Formula & Space group & Case & Method & Remark & Result \\
\hline
glassy Ga2O3 & - & Ga atom (bonded to 5 O at 1.84 to 2.07 Å), quenched, defect-free, sample ID 3 & LAK on r2SCAN geometries & such values missed their lab check; a learned potential made the glass & C_Q(⁷¹Ga) -20.1 MHz \\
amorphous ternary oxide containing indium and gallium in a mole ratio of 3 to 1 & - & O atom (bonded to 4 In at 2.18 to 2.33 Å), quenched, defect-free, sample ID 1 & r2SCAN with semicore states & such values missed their lab check; a learned potential made the glass & ¹⁷O quadrupole coupling C_Q (eQV_zz/h) 1.39 MHz \\
InGaZnO4 & P2/m, #10 & Al_Ga–F_O center, Ga and Zn ordered in rows, charge +1, on the O site with 1 Ga at 1.94 Å and 3 In at 2.21 to 2.23 Å, atom: Al with 4 O at 1.77 to 1.91 Å and 1 F at 2.04 Å, part of the defect & PBEsol ΔSCF on r2SCAN geometries & such values missed their lab check, which had only other elements & Al 2p XPS chemical shift vs. Al on the Ga site (q = 0) 0.50 eV \\
a-In–Ga–Zn–O with cation ratio In:Ga:Zn = 4:1:1 & - & O atom (bonded to 3 In; 2.35 Å from the defect) at an O vacancy holding two H (charge 0; as two H on metals; the missing O was bonded to 4 In; nearest metals In at 2.2 Å, In at 2.2 Å, In at 2.2 Å, In at 2.3 Å and In at 3.7 Å) & r²SCAN & such values missed their lab check; a learned potential made the glass; includes a lasting rearrangement of the glass & ¹⁷O quadrupole coupling C_Q (eQV_zz/h) 6.13 MHz; EFG tensor asymmetry 0.34 \\
α-cristobalite SiO2(101) surface with 4.9 single silanols/nm² & - & etch step (*O)3SiF + COF2(g) → (*O)2SiF2 + *OCOF (COF2 breaking the Si-O back bond), periodic slab with a lateral area of 1.63 nm² & r2SCAN+rVV10 & - & Si-F distance at the transition state (a bond that the reaction forms) 1.89 Å; O-C distance at the transition state (a bond that the reaction forms) 1.57 Å; fluorine–carbon separation in the transition state for the bond that breaks 1.65 Å; silicon–oxygen separation in the transition state for the bond that breaks 1.79 Å; lower limit on the imaginary-mode frequency νi at the saddle point 262 1/cm \\
bare Mo(110) surface & - & C atom (bonded to H, N and C) of intact adsorbed pyridine, θ = 0.89 nm⁻² & PBEsol ΔSCF on r2SCAN+rVV10 geometries & its lab check passed, but had no case like this & C 1s core-electron binding energy (CEBE) from EF on a scale anchored to one measured line 285.22 eV \\
electron ionization of gaseous Ni(CO)2(OH2) with neutral loss of Ni(CO)2 to leave H2O⁺ and 2 free electrons & - & - & PBE0-D3(BJ)//ωB97X-D3(BJ) & not checked against measurements & thermochemical threshold Eth(0 K) 12.91 eV \\
boron replacing one tantalum atom 3.7 Å below the nitrogen-terminated (10-11) face of ε-phase TaN & - & B moves off-site on relaxation & r2SCAN+rVV10 on rescaled rev-vdW-DF2 geometries & the same calculation in rev-vdW-DF2 missed its lab check on pure metals & E_subst for B replacing Ta, with μ(B) = E(BH3, gas) − (3/2)E(H2, gas) and μ(Ta) = E(solid Ta) per atom 3.83 eV \\
aqueous wet-etch step in which two HF together break the Si-O bond of the SiO2 model Si(OH)F2-OSiH3 & - & 3 additional explicit water molecules, 1 M preassociated etchant, associative pathway & PBE0-D3(BJ)/SMD//B3LYP-D4 & this method missed its lab check; the change with temperature is unreliable & base-10 logarithm of the per-bond Eyring rate in s⁻¹ at 80 °C and a pre-associated etchant concentration of 1 mol L⁻¹ 5.4 \\
gaseous PhCOOH & - & name: benzoic acid & ωB97M-V//ωB97X-D3(BJ) & - & IE_v 9.55 eV; adiabatic ionisation potential (AIP) 9.29 eV; electron affinity E(optimized neutral) − E(optimized anion) 0.14 eV \\
OSG network (SiCOH) of composition Si27C18O45H54 with 1.5 silicon atoms per CH3 group & - & reaction Si-O + H2S → Si-SH + H-O of one molecule with one Si-O bond, for cleavage of one 1.63 Å bond selected for a low transition-state energy, where the attacked Si has 4 O neighbors and the departing O has 2 Si neighbors, with an Si–O–Si angle of 126° & rev-vdW-DF2 on r2SCAN+rVV10 geometries & barely checked against measurements; the glass is a bond-switching model; probably about 0.2 eV too low, to judge by coupled cluster on molecules & TS energy (relative to the isolated molecule and bare glass) 1.30 eV; Ea (from the molecule's lowest state next to the bond) 1.62 eV \\
gas-phase ion-pair formation e⁻ + SiF3(OSiMe3) → SiF2(OSiMe3)⁺ (rearranged) + F⁻ + e⁻ & - & - & B2GP-PLYP-D3(BJ)//ωB97X-D3(BJ) & not checked against measurements & thermochemical threshold Eth(0 K) 9.54 eV \\
B at the interface of a Σ7 (0001) twist bicrystal of hcp Ru & - & interstitial impurity, 2.26 impurity atoms per nm² & LAK + Landauer transport & the same calculation in r2SCAN missed its lab check on pure metals' clean boundaries; the solute changed the boundary's structure; may not be converged & ΔRA relative to the clean boundary -0.041 fΩ m²; ASR (area-specific resistance) 0.592 fΩ m²; mean probability of electron backscattering at the interface 50.1 %; specific Landauer conductance (per unit area) 0.8460 ×10¹⁵ S/m² \\
adsorbate-free GaN(10-10) & - & etch step PF3(g) → F (on 1 Ga) + PF2 (on 1 Ga and 1 N) (PF3 breaking its P-F bond), periodic slab with a lateral area of 0.99 nm² & HSE06-D3(BJ)//r2SCAN+rVV10 & the saddle covers only a later part of the step & calculated Eg of the thin slab at the TS, surface states included 2.55 eV \\
polar o-phase (Pca21) HfO2 (101) film with 8 layers of metal ions and vacuum on both sides & - & polar direction [001], 1×2 periodicity, OH⁻/H⁺ adsorbed on the positive/negative surface, 3 of each ion per 73 Å² cell & r2SCAN on r2SCAN+rVV10 geometries & not checked against measurements; includes the effect of the field from its faces' net charge & slab energy in excess of the bulk crystal and free H2O at 0 K, divided by the total area of both surfaces 1.213 J/m2; total energy referenced to the bulk monoclinic (P21/c) crystal and isolated H2O molecules at T = 0 K 406.1 meV per cation; ΔE per surface charge pair added by H2O uptake, vs. the bare slab (negative if favorable) -2.682 eV \\
Si2ON2 & Cmc21 & interstitial Zn & DD-RSH-CAM & a lower state may be missing; a charge may not be stable; the carriers may be the host's own; the host's gap may be too wide; this method missed its lab check & E(−2/−4) - E_VBM 7.87 eV; E_CBM - E(−2/−4) 0.24 eV \\
perovskite (SrTiO3)_8 containing 4 Sr-site La and 4 Ti-site Al & - & one quasi-random cell, stress-free, space group Cc, pseudocubic axes a ≤ b ≤ c, single domain at 0 K and fixed strain & r2SCAN+rVV10 with PBEsol's Born charges and ε∞ & this method missed its lab check; omits the quantum motion that keeps real SrTiO3 non-polar & a-axis large-signal dielectric constant κ for a ±1 MV/cm field swing 42.9; field-induced polarization along a at 1 MV/cm (stiffer sense) 3.70 μC/cm2; stored energy density at 1 MV/cm along a (stiffer field polarity) 1.84 J/cm³; field-induced polarization along a at 1 MV/cm (softer sense) 3.72 μC/cm2; Wst (1 MV/cm, E ∥ a, softer sense) 1.85 J/cm³ \\
pristine Cu(111) & - & reaction [CH3O3S]* + Hf(NMe2)4 → NMe2* + [CH3O3S]Hf(NMe2)3* (Hf(NMe2)4 = tetrakis(dimethylamido)hafnium) at a full inhibitor layer of methanesulfonic acid (bound by MeSO3H → CH3SO3* + ½ H2; 5.4 per nm²), 1.48 nm² surface unit cell, gas-phase pressure of 10 Pa & transition-state theory on optB88-vdW//r2SCAN+rVV10 & not checked against measurements; a lower path may exist; a surface atom is drawn up, over an unknown barrier; includes a rearrangement of the surface; no saddle was found; the product can fall back, so it assumes a further step that takes 1 s; the products lie above the transition state; the reference layer relaxed to a lower form; with estimated vibrations & log10(r_net / s⁻¹) per site at 150 °C, competing reactions neglected -4.8; log10(r_net / s⁻¹) per site at 250 °C, competing reactions neglected -7.5; log10(r_net / s⁻¹) per site at 350 °C, competing reactions neglected -9.2 \\
Rh2B & Pnma, #62 & - & rev-vdW-DF2 & - & average volume per atom 11.5 Å³/atom \\
6-cation-layer free-standing (100) slab of C2/m θ-Al2O3 & - & indexed with a = 11.8 Å, b = 2.9 Å, c = 5.6 Å, (2×1) slab, each surface with 1 adsorbed NH3 per 33 Å² & PBEsol on r2SCAN+rVV10 geometries & not checked against measurements & surface energy per unit area (mean of both faces, relative to the crystal and free NH3 at 0 K) 0.32 J/m2; energy above the bulk α polymorph (corundum, R-3c) plus free NH3 at 0 K 148.7 meV per cation; energy of the crystal that it was cut from relative to the bulk α (corundum, R-3c) phase 94.7 meV per cation; ΔE per adsorbed NH3 with respect to the clean film (negative when adsorption is favored) -0.837 eV \\
2H-MoS2 & P63/mmc, #194 & Al_Mo defect & HSE & a lower state may be missing; not checked against measurements & E(−1/−2) - E_VBM 0.89 eV; E_CBM - E(−1/−2) 0.56 eV \\
I atom loss from gaseous LaCl2I to form LaCl2 & - & - & PBE0-D3(BJ)//ωB97X-D3(BJ) & not checked against measurements; includes a large, rough spin-orbit shift & bond cleavage energy at 0 K 3.84 eV \\
Li2AuBi & F-43m & r2SCAN structure & HSE06 + Boltzmann transport with a constant mean free path & not checked against measurements; the lattice has imaginary phonons at 295 K in one or more functionals & transverse orbital magnetoresistance Δρ/ρ at Bλ = 100 T nm (averaged over three axes) 4.0 %; transverse orbital magnetoresistance Δρ/ρ at Bλ = 1000 T nm (averaged over three axes) 130 %; orbital Δρ∥/ρ0 averaged over three axes at Bℓ = 100 T·nm 4.6 %; orbital Δρ∥/ρ0 averaged over three axes at Bℓ = 1000 T·nm 98 % \\
gaseous BH2(PMe3) & - & name: dihydrido(trimethylphosphine)boron & ωB97M-V//ωB97X-D3(BJ) & not checked against measurements; the ion is at best metastable & electron affinity E(optimized neutral) − E(optimized anion) -0.04 eV \\
a-In–Ga–Zn–O with cation ratio In:Ga:Zn = 2:1:1 & - & Ga atom (bonded to 5 O; 3.30 Å from the defect) at interstitial H (charge -1; as H on metal; nearest metals Zn at 1.7 Å, Zn at 1.8 Å, In at 2.1 Å, In at 3.1 Å and In at 3.3 Å) & HSE06 on r2SCAN geometries & such values missed their lab check; a learned potential made the glass; usually not the lowest form at this charge & C_Q(⁷¹Ga) 17.7 MHz \\
C6H6 adsorbed on Si-terminated C54-TiSi2(111) precovered with 17.6 Si per nm² & - & 1.82 nm² cell & rev-vdW-DF2 & the layer is metastable & q_Bader(ads) -0.01 e; ΔΦ (after minus before adsorption) -0.13 eV; highest harmonic vibrational frequency of the adsorbate 3096 1/cm \\
Cl⁻ production by DEA to gas-phase RuH2Cl2 with RuH2Cl as the neutral fragment & - & - & B2GP-PLYP-D3(BJ)//ωB97X-D3(BJ) & not checked against measurements; a species has a lower, rearranged form & thermochemical threshold Eth(0 K) 0.27 eV \\
Li2CdPb & F-43m & r2SCAN structure & PBEsol + Boltzmann transport with a constant relaxation time & the same calculation in r2SCAN missed its lab check on Hall coefficients for a constant mean free path; the lattice has imaginary phonons at 295 K in one or more functionals & ordinary RH at 295 K (low-field limit, negative if electron-like) -1.58 ×10⁻¹⁰ m³/C \\
amorphous ternary oxide containing indium and gallium in a mole ratio of 1 to 1 & - & O atom (neighbours Ga at 1.85 Å (which has 5 O), In at 2.01 Å (5 O), In at 2.25 Å (6 O)), quenched structure 1, no defects, broadening of 1 eV, energy axis shifted so the ZnO peak matches experiment & r2SCAN with a full core hole & such values missed their lab check; a learned potential made the glass & energy of the 5th of 5 peaks in the oxygen K-edge X-ray absorption spectrum 546.8 eV \\
gas-phase dissociative electron attachment e⁻ + SiMe2(NC4H8) → SiMe(NC4H8)⁻ + CH3 & - & ligand: pyrrolidino & PBE0-D3(BJ)//ωB97X-D3(BJ) & not checked against measurements & thermochemical threshold Eth(0 K) 2.18 eV \\
Co & P63/mmc, #194 & isolated [10-10] nanowire with a diameter of 0.43 nm, made, 6 atoms per unit cell & GGA-PBEsol & a lower magnetic state may have been missed & largest atomic moment, m_max 1.97 μ_B; lowest site magnetic moment (largest moment taken as positive) 1.78 μ_B; sum of local magnetic moments per 6-atom cell 11.44 μ_B \\
unsupported 6-cation-layer Hf0.5Zr0.5O2 (001) slab cleaved from the tetragonal P42/nmc phase & - & indexed on a 3.6 × 3.6 × 5.2 Å cell, Hf and Zr in alternate planes, with 1 × (3 O replaced by 2 N) on each face per 26 Å² cell & LDA on r2SCAN+rVV10 geometries & not checked against measurements; the film left that phase as it relaxed, and what it became depends on the search & surface excess energy per unit area, averaged over the top and bottom surfaces and referenced to the crystal and free NH3 and H2O at 0 K 4.869 J/m2; total energy referenced to the monoclinic (P21/c) bulk crystal and isolated NH3 and H2O at T = 0 K 1382.8 meV per cation; formation energy from the clean slab per 2 N substituted for 3 O (NH3 consumed, H2O released, negative if exothermic) 5.063 eV; absolute electrostatic potential energy difference between the vacuum regions on either side of the slab 0.00 eV \\